Computed values

Task: estimate the rev-vdW-DF2 result for the PF$_{2}$O/Ru(0001) adsorption system (remark: this method missed its lab check).
Answer: formation energy (against H2O(g), PH3(g), HF(g) and H2(g)) -3.19 eV

Task: estimate the rev-vdW-DF2 result for MoCp(CO) adsorbed on Mo(111) (remark: this method missed its lab check).
Answer: formation energy (against Mo(s), CH4(g), H2O(g) and H2(g)) 4.60 eV

Q: What does rev-vdW-DF2 give for Ti(CH3C(CH2)CH3)Br3 adsorbed on Al-terminated γ-TiAl(110) (remark: this method missed its lab check; some starts fell apart, so it may be short-lived)?
A: The formation energy (against Ti(s), HBr(g), CH4(g) and H2(g)) is -2.71 eV.

Q: What does HSE06 give for low-density amorphous InGaZnO$_{4}$ (mass density 4.75 g/cm³) containing an F_i defect (site where it relaxes to a fluoride ion in charge state -1, F coordinated to two In atoms at 2.16 and 2.24 Å, E$_{F}$ at the CBM, relative to ½F$_{2}$) (remark: a learned potential made the glass; not checked against measurements; one site in one model)?
A: The formation energy (charge -1) is -3.35 eV.